DFT results

Q: What does DFT (LDA) give for the (10-10) facet of UHg2 in P6/mmm, #191 (film thickness 8.8 Å)?
A: The surface formation energy is 1.30 J/m².

Q: What does AM05 give for a neutral Pd vacancy (V(Pd)) (next to 8 Pd and 4 Pt) in RhPtPd6 in P4/mmm, #123 (32-atom simulation cell, with respect to the elemental phases) (remark: doubtful: it includes the strain energy of another functional's geometry)?
A: The formation enthalpy is 1.71 eV.

Q: What does DFT-HSE06 give for a Rh substitutional on Ni (Rh(Ni)) in spinel nickel germanate (1-in-8 replacement) (remark: doubtful)?
A: The computed maximum gap around the Fermi energy is 1.647 eV, the computed ε(lowest unoccupied) − ε(highest occupied) is 1.647 eV, the total spin magnetic moment of the cell is 13 μ_B and the maximum spin magnetic moment on a single atom is 1.722 μ_B.

Task: estimate the DFT-PBEsol result for the (100) facet of In2AlPSb2 in I-4m2, #119 (film thickness 6.6 Å) (remark: doubtful).
Answer: work function Φ 4.71 eV

Task: estimate the r²SCAN+D3(BJ) result for an isolated sheet of Ag2CdP2S6 in C2/c, #15 (1-layer-thick film) (remark: doubtful).
Answer: hole effective mass m_h* harmonically averaged over directions 0.527 m0

Task: estimate the vdW-DF-cx result for ScTiN in Pnma (remark: doubtful: it includes the strain energy of another functional's geometry).
Answer: ΔH_f -1.37 eV/atom

Q: What does r²SCAN+D3(BJ) give for Bi3SbAs4Se4 in Cm?
A: The ρ_calc is 6.902 g/cm^3, the average nearest-neighbour interatomic distance is 2.642 Å, the a-axis length is 20.88 Å, the lattice constant b is 5.639 Å, the lattice constant c is 5.789 Å and the conventional unit cell angle β is 105.6 deg.

Task: estimate the DFT-HSE06 result for Pb substituting for In (next to 2 As and 2 P) in In2Ga4PAs5 in Cm (1 in 6) (remark: doubtful: it includes the strain energy of another functional's geometry).
Answer: energy of substitution 1.78 eV

Q: What does GAM give for an In substitutional on Mn (In(Mn)) in AlB2-type manganese diboride (1-in-8 replacement) (remark: doubtful: it relaxed to a cell whose proportions differ from the given one's by over 8%)?
A: The density of electronic states g(E) within roughly 0.4 eV on either side of the Fermi level is 0.258 states/eV per atom, the DOS spin polarization near E_F is -6.57 %, the total spin magnetic moment of the cell is 3.804 μ_B and the maximum spin magnetic moment on a single atom is 2.628 μ_B.

Task: estimate the SevenNet-l3i5 (machine-learned potential) result for a Si substitutional on Cu (Si(Cu)) in kusachiite (copper bismuth oxide) (1-in-4 replacement) (remark: not the ground state).
Answer: energy of substitution -3.17 eV

Q: What does DFT-PBEsol give for TaPtAl in F-43m, #216?
A: The average volume per atom is 18.1 Å³ per atom.

Q: What does LAK give for Be substituting for Al in WAlO4 in C2/m (1 in 6) (remark: doubtful: it includes the strain energy of another functional's geometry)?
A: The energy of substitution is 3.08 eV.